DFT results

[RPBE] rhombohedral Al4P3As (space group R3m): hole mass (harmonic mean over directions) = 0.350 m_e
[DFT-PBE] Ca2ZrTiO6 (space group Amm2) (remark: doubtful): hole mass (harmonic mean over directions) = 1.694 m_e
[DFT-PBE] orthorhombic GaCuSTe (space group I212121) (remark: doubtful: the gap is so narrow that the bands may be inverted): hole mass (harmonic mean over directions) = 0.101 m_e
[GLLB-SC] orthorhombic AlB2N3 (space group Cmc21), at 16 GPa (remark: doubtful): hole mass (harmonic mean over directions) = 1.012 m_e
[DFT-PBEsol] tetragonal Ca4PSbO (space group I4mm), +1.6% biaxial strain in the (001) plane, other dimensions held: hole mass (harmonic mean over directions) = 0.330 m_e, energy relative to the unstrained cell = 5.248 meV/atom, mean in-plane stress, positive in tension = 2.177 GPa
[DFT-PBE] Zr2SnTiO8 (space group I-42m): hole mass (harmonic mean over directions) = 2.097 m_e
[DFT-PBE] monoclinic TaSbO5 (space group Pm): hole mass (harmonic mean over directions) = 2.056 m_e
[DFT-PBEsol] monoclinic Hf2CaBaO6 (space group Pm), +2.25% uniaxial strain along [010], other dimensions held (remark: doubtful): hole mass (harmonic mean over directions) = 1.753 m_e